Computed values

ω-Ta (space group P6/mmm) was studied in EAM (force field) (remark: without LO-TO splitting), where its highest zone-center phonon frequency equals 144 cm-1.